{"compound": "GaNi2Fe4Ge", "space_group": "P-4m2", "method": "MACE-MPA-0 (machine-learned potential)", "elastic stiffness c44 [GPa]": 109.2, "ν_VRH": 0.382, "longitudinal wave speed cL in a polycrystal [km s⁻¹]": 5.277, "isotropic aggregate VS [km s⁻¹]": 2.308, "Debye temperature from elastic constants [K]": 338.1}
{"compound": "In2TeSe", "space_group": "P3m1", "method": "rev-vdW-DF2", "elastic stiffness c44 [GPa]": 10.42, "ν_VRH": 0.265}
{"compound": "Sc2ZrPd", "space_group": "P4/mmm", "method": "PET-OMAD-S (machine-learned potential)", "elastic stiffness c44 [GPa]": 50.24, "ν_VRH": 0.324, "longitudinal wave speed cL in a polycrystal [km s⁻¹]": 4.547, "isotropic aggregate VS [km s⁻¹]": 2.321, "Debye temperature from elastic constants [K]": 285.3}
{"compound": "NiPd2Sn2Co3", "space_group": "P-4m2", "method": "MACE-MPA-0 (machine-learned potential)", "remark": "doubtful: it relaxed to a cell whose proportions differ from the given one's by over 8%", "elastic stiffness c44 [GPa]": 63.00, "ν_VRH": 0.371, "longitudinal wave speed cL in a polycrystal [km s⁻¹]": 4.370, "isotropic aggregate VS [km s⁻¹]": 1.982, "Debye temperature from elastic constants [K]": 273.5}
{"compound": "Ti3Ir3Ge2Si", "space_group": "P-62m", "method": "PET-OMat-S (machine-learned potential)", "elastic stiffness c44 [GPa]": 75.91, "ν_VRH": 0.319, "longitudinal wave speed cL in a polycrystal [km s⁻¹]": 5.266, "isotropic aggregate VS [km s⁻¹]": 2.715, "Debye temperature from elastic constants [K]": 366.1}
{"compound": "Zn2PbMgSe4", "space_group": "I-42m", "method": "DFT (PBEsol)", "elastic stiffness c44 [GPa]": -4.13}
{"compound": "AlNiCu", "space_group": "P3m1", "method": "EAM (force field)", "elastic stiffness c44 [GPa]": 29.78, "ν_VRH": 0.322, "longitudinal wave speed cL in a polycrystal [km s⁻¹]": 4.212, "isotropic aggregate VS [km s⁻¹]": 2.156, "Debye temperature from elastic constants [K]": 305.5}
{"compound": "Mo2TiSi3C6", "space_group": "P3m1", "method": "PET-OMat-S (machine-learned potential)", "elastic stiffness c44 [GPa]": 28.24, "ν_VRH": 0.358, "longitudinal wave speed cL in a polycrystal [km s⁻¹]": 7.702, "isotropic aggregate VS [km s⁻¹]": 3.624, "Debye temperature from elastic constants [K]": 535.4}